DFT results

B₂S₃ (Cc), start: HSE06 / derived from G₀W₀@HSE06 / G₀W₀ quasiparticle gap opening relative to HSE06: 1.53 eV
ScGeSeF₅ (Imma) / derived from G₀W₀@HSE06 / G₀W₀ quasiparticle gap opening relative to HSE06: 1.85 eV
NaAgF2 (P63/mmc) / derived from G₀W₀@HSE06 / G₀W₀ quasiparticle gap opening relative to HSE06: 1.84 eV
Sc₂Ge₂TeF₁₃ (P1̄) / derived from G₀W₀@HSE06 / G₀W₀ quasiparticle gap opening relative to HSE06: 0.64 eV
Na₃Cd₄SbS₈ (P4̄3m), start: HSE06 / derived from G₀W₀@HSE06 / G₀W₀ quasiparticle gap opening relative to HSE06: 0.68 eV
Na₁₅Sn₄IO₁₈F₂ (P2), start: HSE06 / derived from G₀W₀@HSE06 / G₀W₀ quasiparticle gap opening relative to HSE06: 1.59 eV
K₂ZnH₂O (Cmcm) / derived from G₀W₀@HSE06 / G₀W₀ quasiparticle gap opening relative to HSE06: 1.37 eV